formula & symmetry & case & theory & remark & result \\
\hline
Mg$_{3}$Y$_{2}$Co$_{2}$ & Cmmm & neutral yttrium monovacancy, relative to the pure elements, supercell of 35 atoms & r2SCAN+rVV10 & doubtful: it includes the strain energy of another functional's geometry & defect formation energy 1.81 eV \\
Cs2PbCl6 & P-3m1 & - & PBEsol & - & modulus of rigidity (Hill average) 5.02 GPa; Young's modulus (Voigt–Reuss–Hill average) 13.15 GPa; second-order elastic constant C$_{11}$ 27.80 GPa; second-order elastic constant C$_{12}$ 9.67 GPa; second-order elastic constant C$_{13}$ 4.67 GPa \\
NiSn$_{2}$ & Pnma & - & TM & - & density of states within about 0.4 eV of the Fermi energy 0.495 states/eV per atom \\
MnRuNiAl & F-43m & - & HSE06 & - & density of states within about 0.2 eV of the Fermi energy 0.321 states/eV per atom; spin polarization near E$_{F}$ 35.00 %; largest atomic spin magnetic moment 3.900 Bohr magnetons \\
FeCo$_{3}$Ni$_{2}$ & P$\bar{1}$ & - & EAM (force field) & - & Debye temperature from elastic constants 404.0 K \\
PdAu$_{3}$ & Pmm2 & neutral gold monovacancy (site 3 of 3), calculated in a cell of 32 atoms & LDA & - & density of states within about 0.4 eV of the Fermi energy 0.404 states/eV per atom \\
PtPd$_{8}$As$_{2}$ & C2/m & (110) face, 7.7-Å-thick slab & r2SCAN+SOC & - & density of states within about 0.2 eV of the Fermi energy 0.603 states/eV per atom \\
LaRhNiSnSb & P4/nmm & (100) face, 4.4-Å-thick slab & r2SCAN & - & mean nearest-neighbor separation 2.600 Å; geometric slab thickness excluding atomic radii 3.075 Å; shortest interatomic distance d$_{min}$ 2.545 Å \\